DFT results

formula & space group & theory & E$_{f}$ [eV per atom] \\
\hline
LuZr$_{2}$N$_{3}$ & Immm, no. 71 & r2SCAN & -2.0 \\